DFT results

Crystal & Symmetry & Case & Theory & Remark & Result \\
\hline
α-aluminum(III) oxide & R$\bar{3}$c, no. 167 & yttrium replacing aluminum neighboring carbon replacing oxygen, q = +1, S = 1/2, approximately C1 symmetry & DD-PBE0 on HSE06 geometries & a lower, rearranged state exists & net spin on all the Al atoms 0.06 electrons; net spin on all the C atoms 0.71 electrons; net spin on all the O atoms 0.18 electrons; net spin on all the Y atoms 0.04 electrons \\
2H-aluminium nitride & - & titanium replacing aluminum neighboring magnesium replacing aluminum, +1 charge state, S = 1/2, symmetry close to Cs & DD-PBE0 on HSE06 geometries & - & net spin on all the Al atoms -0.01 electrons; net spin on all the Mg atoms 0.03 electrons; net spin on all the N atoms 0.98 electrons; net spin on all the Ti atoms 0.00 electrons \\